formula & space group & case & method & remark & result \\
\hline
amorphous In-Zn oxide (In:Zn = 1:3) & - & O atom (bonded to 3 In and 2 Zn at 2.04 to 2.56 Å), defect-free, quenched sample 4 & r²SCAN & such values missed their lab check; a learned potential made the glass & quadrupole coupling C_Q of ¹⁷O 1.05 MHz; field-gradient asymmetry η 0.73 \\
bare (101) surface of anatase TiO$_{2}$ & - & surface O atom (bonded to 2 Ti, and to Si of the adsorbate; 0.2 Å above the adsorbate-free surface's top heavy atom) beside the adsorbed product of the step SiMe3(NMe2) → SiMe3* + NMe2*, surface concentration Γ = 0.86 nm⁻² & HSE06 ΔSCF on r²SCAN+rVV10 geometries & its lab check passed, but had no case like this; the product may have lower forms & core-level O 1s binding energy (from the vacuum level of the adsorbate-free surface, calibrated to one measured line) 536.51 eV; core-level O 1s binding-energy shift (relative to the substrate's own line) 0.87 eV \\
amorphous In-Ga-Zn oxide (In:Ga:Zn = 1:3:2) & - & O atom (bonded to 3 Ga; 2.84 Å from the defect) at an O vacancy holding one H (charge +1; as H on metal; the missing O was bonded to 1 In, 1 Ga and 2 Zn; nearest metals Ga at 1.7 Å, Zn at 2.1 Å, Zn at 2.3 Å, In at 2.8 Å and Ga at 3.5 Å) & r²SCAN & such values missed their lab check; a learned potential made the glass & quadrupole coupling C_Q of ¹⁷O 6.16 MHz; field-gradient asymmetry η 0.44 \\
amorphous Ga-Zn-O with Ga:Zn = 5:1 & - & Ga atom (bonded to 5 O; to 6 O without the defect; 2.12 Å from the defect) at an O vacancy (charge +2; the missing O was bonded to 3 Ga and 1 Zn; nearest metals Ga at 2.1 Å, Ga at 2.3 Å, Ga at 2.8 Å, Zn at 2.9 Å and Ga at 3.1 Å) & r²SCAN & not checked against measurements; a learned potential made the glass; includes a lasting rearrangement of the glass; without the cell's charged background, about 0.2 eV higher per unit of positive charge; with the core hole its sign may differ & initial-state Ga 1s binding-energy shift (relative to its element's mean in the defect-free film) 0.48 eV; initial-state Ga 1s binding-energy shift (relative to the same atom without the defect) 0.69 eV \\
amorphous InGaZnO4 (cooled at 3 K/ps) & - & O atom (bonded to 1 In, 1 Ga and 2 Zn; 3.04 Å from the defect) at an O vacancy (charge 0; the missing O was bonded to 1 Ga and 2 Zn; nearest metals Ga at 1.4 Å, Zn at 1.8 Å, Zn at 1.9 Å, Ga at 2.9 Å and Ga at 3.0 Å) & r²SCAN & such values missed their lab check; a learned potential made the glass & quadrupole coupling C_Q of ¹⁷O -0.70 MHz; field-gradient asymmetry η 0.46 \\
the reaction Pt(CH3)2(CO)2(g) + SiH3CH3(g) → PtSi(s) + 2 CO(g) + 3/2 H2(g) + 3 CH3(g) & - & - & RPBE//rev-vdW-DF2 & this method missed its lab check, putting depositions too far uphill & electronic reaction energy 4.80 eV; reaction free energy with each gas at 1 bar (200 °C) 1.49 eV; reaction free energy with each gas at 1 bar (300 °C) 0.89 eV; reaction free energy with each gas at 1 bar (400 °C) 0.31 eV \\
reaction RhO(cod)* → RhO* + cod* on Rh(211) & - & cod: 1,5-cyclooctadiene & harmonic transition-state theory on r²SCAN+rVV10//rev-vdW-DF2 & the same calculation in rev-vdW-DF2 missed its lab check on barriers; the slab's lower magnetic state isn't used & log10 of the forward rate constant in s⁻¹ (200 °C) 6.7; log10 of the forward rate constant in s⁻¹ (300 °C) 7.9; log10 of the forward rate constant in s⁻¹ (400 °C) 8.7; log10 of the backward rate constant in s⁻¹ (300 °C, per site at unit coverages) 3.9 \\
atomic Pd(ads) on the Pd-terminated (10$\bar{1}$1) plane of Fe$_{2}$P-type Pd$_{2}$Si & - & most stable bulk-truncated termination & r²SCAN & not checked against measurements; the crystal distorts easily, so it may depend on the cell; the path runs obliquely to this direction & magnitude of the saddle's imaginary frequency (across [010]) 0.7 THz \\
migration of O atoms through the bulk copper lattice & - & - & RPBE & the same calculation in r2SCAN missed its lab check & migration barrier of the interstitial O 0.47 eV \\
a-SiO$_{2}$ with CH$_{3}$ bonded to surface Si at 4.1 groups/nm² & - & O atom (in CO2; bonded to C) of reacted CO2 (turned into C2H3O2 (with CH3 from the slab, on Si)), surface concentration Γ = 0.69 nm⁻² & PBEsol ΔSCF on r²SCAN+rVV10 geometries & its lab check passed, but had no case like this; one small patch, and a learned potential made the glass; other products may be lower & core-level O 1s binding energy (from the vacuum level of the adsorbate-free surface, calibrated to one measured line) 536.94 eV; core-level O 1s binding-energy shift (relative to the substrate's own line) -0.36 eV \\
gaseous FeH2(CO) & - & name: carbonyldihydridoiron & PBE0-D3(BJ)//ωB97X-D3(BJ) & not checked against measurements; a ground state's spin is unsure & vertical ionization energy 8.85 eV; adiabatic ionization energy (the cation is rearranged) 6.43 eV; adiabatic electron affinity 1.81 eV \\
gas-phase reaction AlBr3(thf) → AlBr3 + THF & - & thf: tetrahydrofuran & r²SCAN-D4//PBE0-D3(BJ) & this method missed its lab check & bond dissociation enthalpy at 298 K 146.1 kJ/mol \\
amorphous HfO2 with 6.7 OH per nm² & - & reaction Hf(NMe2)4 → HfC8H24N4(H)* (in which the surface's O-H bond parts, with what it took from the surface in brackets; Hf(NMe2)4 = tetrakis(dimethylamido)hafnium) at a full inhibitor layer of ethanol (bound by EtOH + OH* → C2H5O* + H2O; 5.9 per nm²), 1.19 nm² cell & rev-vdW-DF2//r²SCAN+rVV10 & not checked against measurements; a product has no bond to the surface, and might desorb; one patch of a glass that a learned potential made & reaction energy (from the separated reactants to the adsorbed products) 1.14 eV \\
bare Ru(0001) & - & full inhibitor layer of iodoethane (bound by EtI → C2H4* + I* + ½ H2), 1.57 nm² cell, 2.5 molecules per nm² & RPBE//r²SCAN+rVV10 & r2SCAN+rVV10 missed its lab check on layers' densities and losses; the first product reacted further & mean reaction energy per molecule -1.25 eV; reaction energy of putting back the most weakly held molecule -1.09 eV \\
initially bare CoSi2(111), ending in a Si-Co-Si trilayer, after adsorbing 24.6 F per nm² & - & surface area of 1.10 nm² per cell & r²SCAN+rVV10 & a rebuilt layer, which a real surface needn't reach & mean Bader charge before the modification (surface Si bonded to 1 F of the added atoms) 0.57 e; mean Bader charge after the modification (surface Si bonded to 1 F of the added atoms) 1.23 e; mean length of the intact back bonds to Co before the modification (surface Si bonded to 1 F of the added atoms) 2.302 Å; mean length of the intact back bonds to Co after the modification (surface Si bonded to 1 F of the added atoms) 2.449 Å \\
amorphous In-Zn-O with In:Zn = 1:5 & - & metal with a share of the trapped electrons at interstitial H (charge -1; with two electrons trapped on metals) & LAK ΔSCF on r²SCAN geometries & not checked against measurements; a learned potential made the glass; most sites may ionize in a larger cell; some sites include a lasting rearrangement of the glass; most sites are probably less stable than at charge +1 & scatter (1σ) of the core-level In 3d binding-energy shift (over 5 sites where that is In) 0.26 eV; scatter (1σ) of the core-level Zn 2p binding-energy shift (over 10 sites where that is Zn) 0.32 eV \\
reaction Zn(Me-amd)* → Zn* + Me-amd* on Ni(111) & - & Me-amd: N,N'-dimethylacetamidinate & RPBE//rev-vdW-DF2 & this method puts whole depositions too far uphill & reaction energy (each species adsorbed separately) 0.00 eV \\
isolated system of one neutral titanium atom and one neutral copper atom & - & lowest-energy electronic solution found, vs. two non-interacting atoms & scalar-relativistic LDA & not checked against measurements & interaction energy (0.2 Å apart) 11630.0 eV; interaction energy (0.25 Å apart) 7061.8 eV; interaction energy (0.3 Å apart) 4536.8 eV; interaction energy (0.35 Å apart) 3077.1 eV; interaction energy (0.4 Å apart) 2185.7 eV; interaction energy (0.45 Å apart) 1576.9 eV \\
Cu(111)/Rh(111) interface between fcc Cu and fcc Rh & - & stack given from the bottom upwards, 16:13 matched surface cells, coherency strain up to 2.2%, azimuthal misorientation 14° between successive crystals' close-packed rows & GGA-PBEsol & the same calculation in r2SCAN missed its lab check; an idealized interface & work of adhesion (between the lower Cu and the upper Rh) 3.59 J/m² \\
Co(0001) surface reaction C2(ad) → 2 C(ad) & - & - & rev-vdW-DF2 & not checked against measurements & reaction energy (each species adsorbed separately) 0.29 eV \\
reactant complex of the gas-phase abstraction Cu(iPr-amd) + CH3 → Cu(CH3CH(CH2)NC(CH3)NCH(CH3)CH3) + CH4 & - & doublet; iPr-amd: N,N'-diisopropylacetamidinate & PW6B95-D3(BJ)//ωB97X-D3(BJ) & not checked against measurements & enthalpy at 298 K relative to the separated reactants -162.7 kJ/mol \\
the gas-phase reaction SbH2(SH) → SbH2 + SH & - & - & a collision-limit estimate on CCSD(T)//PBE0-D3(BJ) & not checked against measurements & log10 of an upper bound on the high-pressure rate constant in s⁻¹ (200 °C) -9.8; log10 of an upper bound on the high-pressure rate constant in s⁻¹ (300 °C) -5.1; log10 of an upper bound on the high-pressure rate constant in s⁻¹ (400 °C) -1.9 \\
gas-phase reaction SnMe(NMe2)3 + HF → SnF(NMe2)3 + CH4 & - & - & transition-state theory on ωB97M(2)//PBE0-D3(BJ) & not checked against measurements; the barrier from the reactants' complex may be much higher & log10 of the rate per molecule in s⁻¹ under 100 Pa of the co-reactant (200 °C) -8.0; log10 of the rate per molecule in s⁻¹ under 100 Pa of the co-reactant (300 °C) -6.2; log10 of the rate per molecule in s⁻¹ under 100 Pa of the co-reactant (400 °C) -4.9 \\
the gas-phase dissociative ionization e⁻ + ZnCl → Zn⁺ + Cl + 2 e⁻ & - & - & PBE0-D3(BJ)//ωB97X-D3(BJ) & not checked against measurements & thermochemical threshold energy at 0 K 11.52 eV \\
Cl/Si(100)-(2×1) with Cl-Si-Si-Cl dimers & - & etch step (*Si)2SiCl2 + HF(g) → (*Si)SiCl2F + *SiH (HF breaking the Si-Si back bond; once the site has reacted with 1 Cl2), simulation cell of 1.18 nm² & transition-state theory on RPBE//r²SCAN+rVV10 & r2SCAN+rVV10 missed its lab check on barriers; includes the strain of a crowded layer & log10 of the rate of crossing the barrier in s⁻¹ (from the gas at 1 Torr, per free site, 25 °C) -22.4; log10 of the rate of crossing the barrier in s⁻¹ (from the gas at 1 Torr, per free site, 250 °C) -11.8; log10 of the rate of crossing the barrier in s⁻¹ (from the gas at 1 Torr, per free site, 600 °C) -6.0 \\
surface reaction HCOOH_ads → HCOO_ads + H_ads on Mo(110) with 6.2 × 10¹⁴ cm⁻² of preadsorbed O & - & in-plane cell area 1.12 nm² & RPBE//rev-vdW-DF2 & the barrier may be too high, as the path starts above the reactants' lowest state & reverse activation barrier from the separately adsorbed products 1.36 eV; energy of the transition state less that on the clean surface, both relative to the gas 0.19 eV \\
the reaction SiF2I* → SiF2* + I* on Si-terminated C49-TiSi2(021) (axes a < c < b) & - & - & harmonic transition-state theory on r²SCAN+rVV10//rev-vdW-DF2 & the same calculation in rev-vdW-DF2 missed its lab check on barriers; the surface itself rearranges; an earlier saddle may be higher & log10 of the backward rate constant in s⁻¹ (300 °C, per site at unit coverages) 4.6 \\
orthorhombic YRhSi & Pnma & relaxed using the r2SCAN functional, b the shortest axis and c the longest & PBEsol + Boltzmann transport with a constant relaxation time & the same calculation in r2SCAN missed its lab check on Hall coefficients for a constant mean free path & ordinary weak-field Hall coefficient at 295 K (negative if electron-like) (field along a) 0.918 ×10⁻¹⁰ m³/C; ordinary weak-field Hall coefficient at 295 K (negative if electron-like) (field along b) 1.62 ×10⁻¹⁰ m³/C; ordinary weak-field Hall coefficient at 295 K (negative if electron-like) (field along c) -3.21 ×10⁻¹⁰ m³/C; ordinary weak-field Hall coefficient at 295 K (negative if electron-like) (averaged over directions) -0.222 ×10⁻¹⁰ m³/C \\
clean NiAl(110) surface & - & surface Al atom (bonded to 6 Ni and 3 Al, and to Cl and W of the adsorbate; 0.1 Å above the adsorbate-free surface's top heavy atom) beside reacted WCl6 (split into Cl4W (on Al and Ni) and 2 × Cl (on Al and Ni)), surface concentration Γ = 1.08 nm⁻² & r²SCAN on r²SCAN+rVV10 geometries & other products may be lower & Bader charge of Al (ground state) 1.75 e; Bader charge of Al (with the core hole, counting its charge) 0.25 e \\
β-Si$_{3}$N$_{4}$(0001) passivated by 6.0 NH$_{2}$ and 6.0 NH per nm² & - & etch step (*N)2(*NH)Si(NH2) + HF(g) → (*N)2SiF(NH2)···*NH2 (HF adding across the Si-N back bond (to *NH), with a neighbouring group of the surface as the proton's relay), surface area of 1.50 nm² per cell & RPBE//r²SCAN+rVV10 & r2SCAN+rVV10 missed its lab check on barriers & activation barrier (from the adsorbed state) 1.66 eV; transition-state energy (relative to the separated reactants) 1.16 eV; reverse barrier 0.30 eV \\
Pd3Pb2As & Cmc21 & r2SCAN structure, axes c < b < a & LAK + Boltzmann transport with a constant mean free path & the same calculation in r2SCAN missed its lab check & ordinary weak-field Hall coefficient at 295 K (negative if electron-like) (field along a) -4.62 ×10⁻¹⁰ m³/C; ordinary weak-field Hall coefficient at 295 K (negative if electron-like) (field along b) -3.31 ×10⁻¹⁰ m³/C; ordinary weak-field Hall coefficient at 295 K (negative if electron-like) (field along c) -0.848 ×10⁻¹⁰ m³/C; ordinary weak-field Hall coefficient at 295 K (negative if electron-like) (averaged over directions) -2.93 ×10⁻¹⁰ m³/C \\
Cl substituting for Ni at the coincidence interface of NiAl(110) with bcc Ta(110) & - & one solute atom per 0.70 nm², matched at 2:3 surface cells, rotated by 0°, Ta strained by 0.1% and 0.1% & GGA-PBEsol & the same calculation in r2SCAN missed its lab check; an idealized interface, with no sites tried inside the Ta; the conductor would break within itself first & Rice-Wang change in the work of separation per solute atom (negative if embrittling) (solute on the NiAl fracture surface) -2.61 eV \\